Simulation summary

## diamond cubic elemental silicon [Fd-3m], nearest-neighbor Li_i–O_i pair, charge +1, Cs symmetry, atom: the defect's O, with 2 Si and 1 Li as neighbours
DFT-r2SCAN results
single-atom (Einstein) wavenumber (stiffest axis, with all other atoms held): 940 cm-1
single-atom (Einstein) wavenumber (middle axis, with all other atoms held): 346 cm-1
single-atom (Einstein) wavenumber (softest axis, with all other atoms held): 163 cm-1

## C at the coincidence interface of Cu(111) with N-terminated WC-type TaN(0001), one solute atom per 0.66 nm², matched at 4:3 surface cells, rotated by 30°, TaN strained by -0.6% and -0.6%
DFT-r2SCAN results
remark: not checked against measurements; an idealized interface, with no sites tried inside the TaN; the fracture surfaces are metastable
free-surface segregation energy from an interstitial site in bulk Cu (negative if bound) (solute on the Cu fracture surface): -0.29 eV

## the reaction Ru(CH3C(CH2)CH3)F4* → RuF4* + CH3C(CH2)CH3* on Al-terminated RuAl(100)
rev-vdW-DF2 results
remark: this method puts whole depositions too far uphill
reaction energy (each species adsorbed separately): 0.42 eV

## S substituting for Si at the (113) twin boundary in C54 TiSi2, one solute atom per 0.72 nm², with a the shortest axis and c the longest
DFT-r2SCAN results
remark: not checked against measurements; the fracture surfaces are metastable
Rice-Wang change in the work of separation per solute atom (negative if embrittling) (solute left where the cleavage finds it): -1.29 eV
change in the work of separation per area (solute left where the cleavage finds it): -0.29 J/m²
free-surface segregation energy from a substitutional site in bulk TiSi2 (negative if bound) (solute left where the cleavage finds it): -1.61 eV

## amorphous multicomponent oxide with In, Ga and Zn cations in a mole ratio of 3:1:1, O atom (bonded to 4 In; 3.03 Å from the defect) at an O vacancy holding two H (charge 0; as two H on metals; the missing O was bonded to 3 In; nearest metals In at 2.0 Å, In at 2.2 Å, In at 2.5 Å, Zn at 2.6 Å and In at 3.6 Å)
DFT-r2SCAN results
remark: such values missed their lab check; a learned potential made the glass
quadrupole coupling C_Q of ¹⁷O: -0.91 MHz
field-gradient asymmetry η: 0.80

## aqueous conversion of C2H6O7P2²⁻ (singlet, protonated at alcohol O and phosphoryl O ×2) to C2H6O7P2²⁻ (singlet, closed by a hydrogen bond from an acidic OH to another of its oxygens, protonated at alcohol O and phosphoryl O ×2), ligand, in any protonation state: 1-hydroxyethane-1,1-diphosphonate
ωB97M-V/SMD//B3LYP-D4 with no outer waters results
remark: not checked against measurements
standard Gibbs energy change at 25 °C: -16.5 kJ/mol

## the gas-phase ion-pair formation e⁻ + RuCpMe(CO)2 → RuMe(CO)2⁺ + Cp⁻ + e⁻
B2GP-PLYP-D3(BJ)//ωB97X-D3(BJ) results
remark: not checked against measurements
thermochemical threshold energy at 0 K: 9.94 eV

## amorphous In-Zn-O with In:Zn = 1:3, O atom (bonded to 3 In and 1 Zn; 3.75 Å from the defect) at an O vacancy (charge 0; the missing O was bonded to 1 In and 3 Zn; nearest metals Zn at 1.7 Å, In at 1.9 Å, Zn at 2.1 Å, Zn at 2.4 Å and Zn at 3.2 Å)
HSE06 on r2SCAN geometries results
remark: such values missed their lab check; a learned potential made the glass; it may ionize in a larger cell; the sign means little, as η is near 1
quadrupole coupling C_Q of ¹⁷O: -2.05 MHz